Calculated properties

Q: What does HSE06 hybrid DFT give for a Si dangling bond (backed by three Si, a centre of the Pb family) near the interface of SiO₂/Si(110) (0.9 Å into the Si from interface 1, total charge 0, reaction: Si• + HF → Si-F + H) (remark: one path at one site in one model; the released atom ends up bonded, not free; not checked against measurements)?
A: The forward barrier is 1.06 eV, the reverse barrier is 1.19 eV and the reaction energy (final less initial state) is -0.13 eV.

Task: estimate the HSE06 hybrid DFT result for an N vacancy near the interface of Si₃N₄ on the polar faces of GaN (3.9 Å into the GaN from interface 1, the Ga face, (0001), of GaN against Si3N4, total charge +1, reaction: the N vacancy + H2 → 2 H on its cations) (remark: one path at one site in one model; not checked against measurements).
Answer: forward barrier 0.18 eV, reverse barrier 2.16 eV and reaction energy (final less initial state) -1.98 eV

Q: What does HISS give for regular network O atom close to the interface of amorphous SiO₂ on amorphous InGaZnO₄ (0.1 Å into the amorphous SiO2 from interface 2, total charge +1, reaction: O-H → H on another O, sought towards the channel's middle) (remark: one path at one site in one model; not checked against measurements)?
A: The forward barrier is 0.87 eV, the reverse barrier is 1.32 eV and the reaction energy (final less initial state) is -0.45 eV.